MS-B86bl gives TiMnSn2O8 (Immm, #71) a net magnetic moment μ of 0.25 μB per atom.

GGA-PBEsol predicts that Fe3Ge (Pm-3m) (+0.8% biaxial strain in the (001) plane) has a net magnetic moment μ of 1.56 μB per atom. As measured, unstrained Fe3Ge (cubic L1_2 (ε1), Pm-3m) has a saturation moment per atom of 1.65 μB (0 K).

GGA-PBEsol gives CoCu (P63/mmc, #194) a net magnetic moment μ of 0.79 μB per atom.

HSE gives VInSbF6 (P3, #143) (+2% equibiaxial strain in (0001), other strain components zero) a net magnetic moment μ of 0.33 μB per atom.

HSE predicts that CoPt (Pmma) (remark: not the ground state) has a net magnetic moment μ of 0.00 μB per atom. Experimentally, CoPt (L1_0, P4/mmm) has a saturation moment per atom of 0.95 μB (sample only partially ordered, neutron diffraction).

SCAN predicts that LaFeF6 (Fm-3m, #225) has a net magnetic moment μ of 0.62 μB per atom.

HSE gives ZnRhF6 (R-3, #148) (+0.8% (0001) biaxial strain) a net magnetic moment μ of 0.12 μB per atom.

r2SCAN+SOC gives PtMn (Pm-3m, #221) (cell parameters taken from NiMn) a net magnetic moment μ of 2.23 μB per atom.

HISS predicts that EuPtSn2Si (I4mm, #107) has a net magnetic moment μ of 1.40 μB per atom.

HSE predicts that RuAlCl6 (R-3m, #166) (+2% strain applied along the [0001] axis) (remark: not the ground state) has a net magnetic moment μ of 0.00 μB per atom.

GGA-PBEsol predicts that Zr2TiVN4 (I4/mmm) (remark: not the ground state) has a net magnetic moment μ of 0.14 μB per atom.

HSE gives GdCoGe3 (Fmm2, #42) a net magnetic moment μ of 1.38 μB per atom.

HSE gives inverse Heusler Mn2NiGa (F-43m) a net magnetic moment μ of 2.25 μB per atom.

vdW-DF-cx gives NbAgCo3Ni (R3m) (+0.75% biaxial strain in the (0001) plane) a net magnetic moment μ of 0.45 μB per atom.

PBEsol+U+SOC predicts that CaMo2O4 (I41/amd) has a net magnetic moment μ of 0.00 μB per atom.

GGA-PBEsol gives La2CoNi5Cu4 (Cmmm, #65) a net magnetic moment μ of 0.10 μB per atom.

HSE06+D3(BJ) gives ZrNb2ReS8 (P3m1, #156) (+1.6% equibiaxial strain in (0001), other strain components zero) a net magnetic moment μ of 0.13 μB per atom.

HSE predicts that Ni2PdO4 (Cmmm, #65) has a net magnetic moment μ of 0.00 μB per atom.

WC gives CoPt2Cu (P4/mmm, #123) a net magnetic moment μ of 0.65 μB per atom.

r2SCAN+rVV10 predicts that tetragonal Fe2B (I4/mcm) (at 16 GPa) has a net magnetic moment μ of 1.48 μB per atom. When Fe2B (I4/mcm) at ambient pressure is measured, the saturation moment per atom is 1.27 μB (extrapolated to 0 K).

optB86b-vdW+SOC predicts that Hf4WCr (P4/mmm, #123) has a net magnetic moment μ of 0.26 μB per atom.

r²SCAN predicts that FeNiAs (P-62m) (remark: not the ground state) has a net magnetic moment μ of 0.95 μB per atom.

GGA-PBEsol predicts that CrO (P42/mmc, #131) (remark: not the ground state) has a net magnetic moment μ of 1.56 μB per atom.

r2SCAN+rVV10 gives L12 Fe3Pt (Pm-3m) a net magnetic moment μ of 2.32 μB per atom. As measured, it has a saturation moment per atom of 2.2 μB (Cu3Au (L1_2) type, ordered, extrapolated to 0 K, magnetization).

HSE gives ZnGdPtGe2 (I-4m2, #119) a net magnetic moment μ of 1.42 μB per atom.

DFT-LDA predicts that K2MnCl4Br2 (I4/mmm) has a net magnetic moment μ of 0.33 μB per atom.

WC gives half-Heusler ErPtBi (+2% (001) biaxial strain) (remark: doubtful: the run may have ended in a false, metastable or unconverged electronic or spin state) a net magnetic moment μ of 0.89 μB per atom.

r2SCAN+rVV10 gives CoCu5 (Cmmm, #65) a net magnetic moment μ of 0.29 μB per atom.

HISS gives MoCuAl2 (P4/mmm, #123) a net magnetic moment μ of 0.19 μB per atom.

HSE gives LiBa2TiO6 (Fm-3m, #225) (cell parameters taken from LiBa2RuO6) a net magnetic moment μ of 0.30 μB per atom.

r²SCAN gives TiVI6 (P-31m, #162) (cell parameters taken from ZrVI6) a net magnetic moment μ of 0.38 μB per atom.

HSE gives Sc3CoPd2 (P4/mmm, #123) a net magnetic moment μ of 0.15 μB per atom.